Formula & Space group & System & observed & Method & Remark & Result \\
\hline
gittinsite (CaZrSi2O7) & - & - & density 3.63 g/cm³ (gittinsite) & DFT (r2SCAN) & - & crystal density 3.64 g/cm3; E_hull (compound itself excluded from the hull) 9 meV per atom; cohesive energy E_c 6.71 eV atom⁻¹ \\
Zr2MoIn & P4/mmm, No. 123 & - & - & phonons alone in r²SCAN, at 300 K & - & conduction-electron mean free path at 300 K calculated with r2SCAN plus any correction for spin-orbit interaction 5.5 nm; phonon-limited electrical resistivity at 300 K (r2SCAN, including any spin-orbit correction) 35.24 uOhm cm \\
Y3Se4 & C2/m & - & - & r²SCAN+rVV10 & - & width of the transparency window above the lowest plasmon 1.33 eV; bandwidth of hyperbolic dispersion 0.00 eV; CIELAB chroma C*_ab 13; lightness L* 46; CIE a* 0.00; color coordinate b* -13 \\
La3SnS6 & Cmc2_1, No. 36 & - & - & r²SCAN+rVV10 & - & crystal density 4.56 g/cm3; E_hull (compound itself excluded from the hull) 76 meV per atom; cohesive energy E_c 5.44 eV atom⁻¹; DOS at the Fermi level 0.13 per eV per atom \\
Li5Bi2Fe3O10 & P1, No. 1 & - & - & r²SCAN+U & - & modulus of rigidity (G) 34 GPa; tensile modulus 88 GPa \\
ZnMnTi2O6 & R3 & - & - & Meep, on r²SCAN+U with the gap of HSE06 & - & wire-grid PER at 248 nm 10.1 dB; wire-grid transmission for the passed polarisation at 248 nm 69 % \\
BaPdSi3 & I4mm & - & - & r²SCAN, for the best-conducting or the mean polarisation & above a zero of ε1 at 2.17 eV that is too damped to count & lowest plasmon excitation energy (polarization-averaged or polarized along the best-conducting direction) 13.73 eV \\
Al2GeS & I-42d, No. 122 & (001) face & - & DFT (r2SCAN) & - & surface energy 0.98 J m-2 \\
ErFe2Ge2 & I4/mmm, No. 139 & - & - & DFT (r2SCAN) & 4f moments left out & total magnetic moment per atom 1.05 μ_B/atom \\
normal spinel Mg2TiO4 & Fd-3m & - & - & r²SCAN+U & - & cell volume per atom 10.5 A^3/atom \\
monoclinic Y4Al2O9 & - & - & density 4.497 g/cm³ (ceramic, 99.5% dense, spark plasma sintered at 1800 C, Archimedes) & r²SCAN0 & - & calculated smallest direct gap 7.22 eV; crystal density 4.57 g/cm3; E_hull (compound itself excluded from the hull) 22 meV per atom \\
Sr2CaSn2N2 & P2_1/m, No. 11 & (20-1) face & - & DFT (r2SCAN) & - & work function φ 2.94 eV \\
AlICl2 & C2/m & - & - & hybrid DFT (HSE06) & - & calculated energy band gap 4.81 eV \\
ordered Mg0.75Cd0.25O & Pmn2_1, No. 31 & - & - & AMSET without the carriers' screening of phonons (r²SCAN's bands fitted to HSE06's, with spin-orbit coupling) & - & electron mobility at 900 K (AMSET) 13 cm² V⁻¹ s⁻¹; peak n-type thermoelectric power factor S²σ at 900 K from AMSET 2.6 μW/(cm K²); n-type Seebeck coefficient S (10¹⁹ cm⁻³, 900 K, AMSET) -292 μV K⁻¹; peak n-type ZT at 900 K with an assumed lattice thermal conductivity 0.19; AMSET-calculated n-type mobility at 900 K along the axis with the second-highest mobility 13 cm² V⁻¹ s⁻¹; polar optical phonon scattering rate of electrons in the pure crystal at 900 K 313.1 per ps \\
Sc2CoCuSn2 & P3m1, No. 156 & - & - & r²SCAN+rVV10 & - & formation energy per atom -0.52 eV atom⁻¹ \\
BaBe(PO4)F & Cc, No. 9 & - & - & DFT (r2SCAN) & - & formation energy per atom -3.18 eV atom⁻¹ \\
ZnAlAsSe & R3m, No. 160 & - & - & HSE06 with spin-orbit coupling where it matters, averaged at 300 K, over all directions & - & average effective mass of holes with the HSE06 hybrid functional 0.50 mₑ \\
AgZnInTe3 & C222, No. 21 & temperature: 900, bands: hse06, carriers: electrons, doping: 19 & - & perturbation theory (r²SCAN) & - & ε_∞ (AMSET input) 9.4 \\
AgHg2SbF6 & P-31m, No. 162 & - & - & r²SCAN+rVV10 & - & total magnetic moment per atom 0.00 μ_B/atom \\
half-Heusler TiPdSn & - & - & - & hybrid DFT (HSE06) & - & cell volume per atom 19.4 A^3/atom \\
CaPb2UO6 & P2_1/c, No. 14 & - & - & DFT (r2SCAN) & - & crystal density 8.32 g/cm3; E_hull (compound itself excluded from the hull) 61 meV per atom; cohesive energy E_c 5.55 eV atom⁻¹ \\
Ce2Fe12P7 & P-6, No. 174 & - & - & r²SCAN+DMFT at 600 K with no U on the anions, a fixed double counting and no 4f levels on trivalent Ce & - & solar absorptance α_s of a planar surface (DMFT) 45.2 %; reflectivity at 5000 nm (DMFT) 74 %; ħω_p (DMFT, σ(ω) integrated from 0 to 0.5 eV) 2.95 eV \\
SrLaTe2 & R-3m, No. 166 & - & - & DFT (PBEsol) & - & formation energy per atom -1.64 eV atom⁻¹ \\
Ba4Nb2O9 & P-3c1 & - & - & hybrid DFT (HSE06) & - & calculated smallest direct gap 4.98 eV \\